Lu2O2Te (space group P-3m1, #164) by r2SCAN+rVV10 -> ρ_calc 9.60 g cm⁻³, E_hull (compound itself excluded from the hull) 78 meV/atom, cohesion energy 6.61 eV atom⁻¹
Th2SeS3 (space group Pmn21) by rev-vdW-DF2 -> ρ_calc 7.73 g cm⁻³
sulvanite-type Cu3NbTe4 by r²SCAN -> ρ_calc 6.22 g cm⁻³, E_hull (compound itself excluded from the hull) -101 meV/atom, cohesion energy 3.76 eV atom⁻¹
LiNiCrO3 (space group C2/m) by r2SCAN+U -> ρ_calc 5.17 g cm⁻³, E_hull (compound itself excluded from the hull) 14 meV/atom
Cr2AlC MAX phase (space group P6_3/mmc, #194) by PBEsol -> ρ_calc 5.51 g cm⁻³, total density of states (TDOS) at EF 0.73 per eV per atom; vs lab value: density 5.24 g/cm³ (theoretical density from lattice parameters)
Ba2CoTiO6 (space group P-3m1) by r2SCAN+U -> ρ_calc 5.66 g cm⁻³, E_hull (compound itself excluded from the hull) 71 meV/atom
BAsO4 (space group I-42m, #121) by r2SCAN+rVV10 -> ρ_calc 4.20 g cm⁻³, E_hull (compound itself excluded from the hull) 184 meV/atom, cohesion energy 5.14 eV atom⁻¹; vs lab value: BAsO4 (I-4): density 3.64 g/cm³
NaNbO2 (space group P-6m2, #187) by r²SCAN -> ρ_calc 5.61 g cm⁻³, E_hull (compound itself excluded from the hull) 14 meV/atom, cohesion energy 5.75 eV atom⁻¹
Th5OsAs4 (space group P4/nmm, #129) by r²SCAN -> ρ_calc 10.21 g cm⁻³, E_hull (compound itself excluded from the hull) 25 meV/atom, cohesion energy 6.25 eV atom⁻¹, total density of states (TDOS) at EF 0.55 per eV per atom
Li2Si2O5 (space group Ccc2, #37) by r2SCAN+U+rVV10 -> ρ_calc 2.48 g cm⁻³; vs lab value: density 2.454 g/cm³ (orthorhombic)
Ta3WSiTe4 (space group C2/m, #12) by r2SCAN+rVV10 -> ρ_calc 9.03 g cm⁻³, E_hull (compound itself excluded from the hull) 8 meV/atom, cohesion energy 5.82 eV atom⁻¹, total density of states (TDOS) at EF 0.23 per eV per atom
LuOF (space group R-3m, #166) by r2SCAN+D4 -> ρ_calc 9.44 g cm⁻³, E_hull (compound itself excluded from the hull) 14 meV/atom
Lu2NiTiO6 (space group R3, #146) by r2SCAN+U -> ρ_calc 7.96 g cm⁻³, E_hull (compound itself excluded from the hull) 43 meV/atom
BaAl2Si2 (space group P-3m1, #164) by r²SCAN -> ρ_calc 3.39 g cm⁻³, E_hull (compound itself excluded from the hull) 29 meV/atom, cohesion energy 4.05 eV atom⁻¹, total density of states (TDOS) at EF 0.11 per eV per atom
Sc3NiSi3 (space group C2/m, #12) by r²SCAN -> ρ_calc 3.95 g cm⁻³, E_hull (compound itself excluded from the hull) -1 meV/atom, cohesion energy 5.28 eV atom⁻¹, total density of states (TDOS) at EF 0.47 per eV per atom
Y2MnCo3 (space group C2/c, #15) by r²SCAN -> ρ_calc 6.98 g cm⁻³, cohesion energy 4.38 eV atom⁻¹, total density of states (TDOS) at EF 0.46 per eV per atom